{"formula": "LaSc(BO3)2", "sg": "R-3, no. 148", "case": "(01-12)-oriented surface, against: SiC", "xc": "r2SCAN", "semilocal ionisation potential IP = E_vac − EV [eV]": 7.81, "electron affinity χ from a semilocal functional [eV]": 2.57}
{"formula": "SrPbS4", "sg": "P4/nbm, no. 125", "case": "(001)-oriented surface, against: TiO2", "xc": "r2SCAN+rVV10", "semilocal ionisation potential IP = E_vac − EV [eV]": 3.66, "electron affinity χ from a semilocal functional [eV]": 2.35}
{"formula": "BiGaF8", "sg": "C2/m, no. 12", "case": "(001)-oriented surface", "xc": "r2SCAN+rVV10", "semilocal ionisation potential IP = E_vac − EV [eV]": 10.98, "electron affinity χ from a semilocal functional [eV]": 7.63}
{"formula": "GdTaO4", "sg": "P2/c", "case": "(010) surface, against: SiC", "xc": "r2SCAN", "semilocal ionisation potential IP = E_vac − EV [eV]": 7.76, "electron affinity χ from a semilocal functional [eV]": 3.26}
{"formula": "Li2Cr2O7", "sg": "P-3, no. 147", "case": "(0001)-oriented surface", "xc": "r2SCAN+rVV10", "semilocal ionisation potential IP = E_vac − EV [eV]": 9.85, "electron affinity χ from a semilocal functional [eV]": 7.62}
{"formula": "Rb2LiY4CuTa8O28", "sg": "C2, no. 5", "case": "(100)-oriented surface", "xc": "r2SCAN", "semilocal ionisation potential IP = E_vac − EV [eV]": 2.91, "electron affinity χ from a semilocal functional [eV]": 0.86}
{"formula": "La3O3(OH)Se", "sg": "R-3m, no. 166", "case": "(0001)-oriented surface", "xc": "r2SCAN+rVV10", "semilocal ionisation potential IP = E_vac − EV [eV]": 3.00, "electron affinity χ from a semilocal functional [eV]": 0.25}
{"formula": "BiNb6O10(AsO4)5", "sg": "P-4, no. 81", "case": "(001)-oriented surface", "xc": "r2SCAN+rVV10", "semilocal ionisation potential IP = E_vac − EV [eV]": 9.61, "electron affinity χ from a semilocal functional [eV]": 7.78}